First-principles data

* β-Ga₂O₃, vacancy–zinc defect pair (V_O–Zn_Ga), in its lowest form at each charge: HSE06 (remark: its two charges lie on unlike sites or axes; not checked against measurements) (1+/1−) transition level above the valence band 3.17 eV, pressure coefficient of ε(+1/-1) − E_V -13 meV/GPa, pressure dependence of the (+1/-1) level depth below E_C, d(E_C − E_T)/dP 59 meV/GPa